Formula & Symmetry & Case & Theory & Result \\
\hline
AgAu5In4Sb4 & P-1 & at 3 GPa & BEEF-vdW & density of states within about 0.4 eV of the Fermi energy 0.382 states/eV per atom \\
Fe8Co4GaGe3 & P-43m & - & PBEsol & formation enthalpy -0.20 eV per atom \\
La2Cu2AlGa5 & Amm2 & - & PBEsol & average volume per atom 18.7 Å^3/atom \\
C2Cl3N & Cmc21 & at 3 GPa & evGW0@r²SCAN & calculated smallest direct gap 8.135 eV \\